Simulation summary

Formula, Space group, Case, Theory, Remark, Result
ordered Mg₂In₂.₅Ga₀.₅, #2, -, MS-PBEl, -, D(E) averaged from about 0.2 eV below to about 0.2 eV above EF 0.362 states/eV per atom
(001) In₂RhMg surface, #63, 12.6 Å slab, DFT-LDA, doubtful: it includes the strain energy of another functional's geometry, surface energy per unit area 1.25 J/m2
Sc₇P₃, #186, "neutral phosphorus vacancy (V_P), 40-site supercell, μ_Sc at the Sc-rich limit", OFR2, doubtful: it includes the strain energy of another functional's geometry, defect formation energy 0.75 eV
Ni₄PdCo, #156, -, EAM (force field), -, average volume per atom 11.8 A^3/atom
(110) AlCuPtTi surface, #216, 6.5 Å slab, GGA-PBEsol, -, vacuum work function 4.47 eV
Mo₅W₂Nb, #139, "neutral molybdenum vacancy (V_Mo) (next to 2 Mo, 2 Nb and 4 W), 32-site supercell", r2SCAN meta-GGA, -, average outward displacement of the defect's nearest neighbors -0.029 Å; maximum host-atom displacement 0.060 Å
2H-CuScO₂, #194, "hafnium incorporated on the scandium sublattice (Hf_Sc), 1/8 substitution", PET-OMat-S (machine-learned potential), -, substitution energy E_sub 0.45 eV
Co₅Si₃, #193, -, DFT-LDA, -, D(E) averaged from about 0.4 eV below to about 0.4 eV above EF 1.077 states/eV per atom; degree of spin polarisation around EF -29.52 %; largest on-site spin moment 0.599 μ_B
PdGeS, #29, -, r2SCAN meta-GGA, -, a-axis lattice constant 5.909 Å; unit cell dimension b 5.969 Å; c 5.872 Å
ordered Hf₀.₂₅Ti₀.₇₅Zn₂, #156, "neutral zinc vacancy (V_Zn) (site 3 of 4), 36-site supercell", vdW-DF2, -, D(E) averaged from about 0.4 eV below to about 0.4 eV above EF 0.787 states/eV per atom; degree of spin polarisation around EF -7.39 %; net spin magnetization integrated over the cell 13.43 μ_B; largest on-site spin moment 0.992 μ_B
AlAgMg₂S₄, #121, -, MACE-MPA-0 (machine-learned potential), without LO-TO splitting, ω_max(Γ) 407 1/cm
β-As2Te3, R-3m, "Ca substituting for Te (6-fold site), 1 in 21", SevenNet-l3i5+D3(BJ) (machine-learned potential), -, substitution energy E_sub -1.19 eV